Pd$_{2}$Li$_{13}$ (P-1, No. 2) by r²SCAN -> near-Fermi-level density of states (DOS, window half-width ≈ 0.4 eV) 0.341 states/eV per atom
WVO4 (I41md) by WC -> near-Fermi-level density of states (DOS, window half-width ≈ 0.4 eV) 0.405 states/eV per atom
Ir$_{2}$AgRh$_{3}$Ni$_{2}$Al$_{8}$ (Amm2, No. 38) by PBEsol -> near-Fermi-level density of states (DOS, window half-width ≈ 0.4 eV) 0.393 states/eV per atom
Cd$_{2}$GeSe$_{4}$ (Aem2, No. 39) by rev-vdW-DF2 -> near-Fermi-level density of states (DOS, window half-width ≈ 0.4 eV) 0.103 states/eV per atom
Zr$_{8}$Cu$_{2}$AsP (P4/m, No. 83), pressure: 5 GPa by PBEsol -> near-Fermi-level density of states (DOS, window half-width ≈ 0.4 eV) 0.863 states/eV per atom
Sc$_{2}$CrNi$_{9}$ (P4/mmm, No. 123), +1.5% [001] uniaxial strain by PBEsol -> near-Fermi-level density of states (DOS, window half-width ≈ 0.4 eV) 0.859 states/eV per atom, spin polarisation of the electronic states near the Fermi level 30.06 %, largest atomic spin magnetic moment 1.164 μ_B, total energy per atom referenced to zero strain 1.279 meV atom⁻¹, uniaxial stress σ (positive in tension) 2.541 GPa
Mg$_{4}$Pd$_{3}$Cu (Cmmm, No. 65) by PBEsol -> near-Fermi-level density of states (DOS, window half-width ≈ 0.4 eV) 0.353 states/eV per atom, E − E(I4/mmm ordering) -0.364 meV atom⁻¹
LaZnSb (P6$_{3}$/mmc, No. 194) by r2SCAN+SOC -> near-Fermi-level density of states (DOS, window half-width ≈ 0.4 eV) 0.465 states/eV per atom
Pt$_{5}$Ga$_{3}$ (Pbam, No. 55), -3% [001] uniaxial strain by HSE06 -> near-Fermi-level density of states (DOS, window half-width ≈ 0.4 eV) 0.217 states/eV per atom, total energy per atom referenced to zero strain 6.036 meV atom⁻¹, uniaxial stress σ (positive in tension) -4.064 GPa
La5ZnPb3 (P63/mcm), +0.8% biaxial strain in the (0001) plane by PBEsol -> near-Fermi-level density of states (DOS, window half-width ≈ 0.4 eV) 1.135 states/eV per atom, total energy per atom referenced to zero strain 1.388 meV atom⁻¹, direction-averaged in-plane stress σ$_{ip}$ (positive for tension) 0.971 GPa
Pd10SeS7 (P1), +1% uniaxial strain along [010] by HSE06 -> near-Fermi-level density of states (DOS, window half-width ≈ 0.4 eV) 0.319 states/eV per atom
Sc$_{3}$TiC$_{2}$ (P6$_{3}$/mmc, No. 194), pressure: 6 GPa by r²SCAN -> near-Fermi-level density of states (DOS, window half-width ≈ 0.4 eV) 0.532 states/eV per atom, spin polarisation of the electronic states near the Fermi level -13.32 %, largest atomic spin magnetic moment 1.666 μ_B
Mo$_{3}$AlC$_{2}$ (P6$_{3}$/mmc, No. 194), same cell size and shape as Mo$_{3}$GaC$_{2}$ by PBEsol -> near-Fermi-level density of states (DOS, window half-width ≈ 0.4 eV) 0.694 states/eV per atom, modulus of rigidity (Hill average) 117.0 GPa, polycrystalline Young's modulus (Hill) 301.9 GPa, elastic tensor component C$_{11}$ 380.5 GPa, elastic tensor component C$_{12}$ 165.9 GPa, elastic tensor component C$_{13}$ 170.1 GPa
FeCo$_{2}$Ni$_{9}$ (P4/mmm, No. 123), pressure: 4 GPa by LDA+SOC -> near-Fermi-level density of states (DOS, window half-width ≈ 0.4 eV) 1.330 states/eV per atom, largest atomic spin magnetic moment 2.673 μ_B, largest single-atom μ$_{orb}$ (magnitude) 0.100 μ_B
SrCaPt$_{6}$In$_{4}$ (P6/mmm, No. 191) by SCAN (remark: doubtful) -> near-Fermi-level density of states (DOS, window half-width ≈ 0.4 eV) 0.270 states/eV per atom
Be$_{12}$Ta (I4/mmm, No. 139) by LDA -> near-Fermi-level density of states (DOS, window half-width ≈ 0.4 eV) 0.192 states/eV per atom